When Sr4ZnCuO6 (strontium zinc copper oxide) [C2/m, No. 12] is calculated with DFT-r2SCAN, the total magnetic moment per atom is 0.08 μB/atom.
We ran HISS on Br4O4ScV3 [Fmm2, No. 42] and found that its total magnetic moment per atom is 0.50 μB/atom.
When Ca2GdO3 [P-3m1] is calculated with SCAN+rVV10 (remark: not the ground state), the total magnetic moment per atom is 1.21 μB/atom.
When Br2Cl4K2Mn [I4/mmm, No. 139] (under biaxial strain of +1.2% in the (001) plane) is calculated with r2SCAN+rVV10, the total magnetic moment per atom is 0.33 μB/atom.
When NbReS3Se [P3m1, No. 156] is calculated with HSE06+D3(BJ), the total magnetic moment per atom is 0.04 μB/atom.
We ran r2SCAN+rVV10 on TaCrIr10 [C2/m] and found that its total magnetic moment per atom is 0.09 μB/atom.
We ran DFT-PBEsol on CsNdS2 (cesium neodymium sulfide) [P6_3/mmc, No. 194] (under an applied pressure of 3 GPa) and found that its total magnetic moment per atom is 0.75 μB/atom.
We ran r2SCAN+rVV10 on ScRh2Ni intermetallic [P4/mmm, No. 123] (same cell size and shape as ScRh2Pt) and found that its total magnetic moment per atom is 0.31 μB/atom.
We ran DFT (LDA) on NiC2N2SeS [Cm] (+3% uniaxial strain along [010]) and found that its total magnetic moment per atom is 0.29 μB/atom.
When BrCl5Fr2Mn2 [Amm2, No. 38] (uniaxial strain ∥ [100]: +1.6%) is calculated with MVS (remark: not the ground state), the total magnetic moment per atom is 1.00 μB/atom.
When ZrTiMn4 [F-43m] is calculated with mBEEF (remark: doubtful), the total magnetic moment per atom is 0.78 μB/atom.
When Mo2Se5Ta2Te3 [P3m1, No. 156] is calculated with rVV10, the total magnetic moment per atom is 0.05 μB/atom.
We ran DFT-PBEsol on AsCaMn2N [Cmcm, No. 63] and found that its total magnetic moment per atom is 0.00 μB/atom.
When ErAlO3 (erbium aluminum oxide) [R-3c, No. 167] is calculated with DFT-r2SCAN, the total magnetic moment per atom is 0.60 μB/atom.
When Co4Pt intermetallic [Immm, No. 71] (same cell size and shape as Co4Ni) is calculated with GAM, the total magnetic moment per atom is 1.50 μB/atom.
We ran DFT-HSE06 on MnCrB2 (manganese chromium boride) [Amm2, No. 38] (same cell size and shape as WCrB2) (remark: doubtful: the cells may be in different spin or electronic states, so their differences needn't come from the stated change) and found that its total magnetic moment per atom is 0.76 μB/atom.
We ran AM05 on CrFePd8Au2 intermetallic [Fmmm, No. 69] (remark: not the ground state) and found that its total magnetic moment per atom is 0.60 μB/atom.
When LaTi2In3 intermetallic [P4/mmm, No. 123] (same cell size and shape as LaSc2In3) is calculated with DFT-HSE06, the total magnetic moment per atom is 0.54 μB/atom.
We ran PBEsol+SOC on Fe7Co [R-3m] and found that its total magnetic moment per atom is 2.32 μB/atom.
When Ti3Cu2Zn intermetallic [P4/mmm, No. 123] is calculated with DFT-PBEsol, the total magnetic moment per atom is 0.23 μB/atom.
When MgMnCo2 intermetallic [P4/mmm, No. 123] (under biaxial strain of -2.25% in the (001) plane) is calculated with DFT-PBEsol, the total magnetic moment per atom is 0.81 μB/atom.
When MnRu2Ga [R-3m] is calculated with DFT-r2SCAN, the total magnetic moment per atom is 0.00 μB/atom.
When Fe3GaAl2 intermetallic [P4/mmm, No. 123] (under biaxial strain of -3.6% in the (001) plane) is calculated with DFT-HSE06 (remark: doubtful: the cell isn't fully relaxed), the total magnetic moment per atom is 0.95 μB/atom.
When BaCrNiAs2 (barium chromium nickel arsenide) [I-4m2, No. 119] is calculated with TASK (remark: doubtful), the total magnetic moment per atom is 0.40 μB/atom.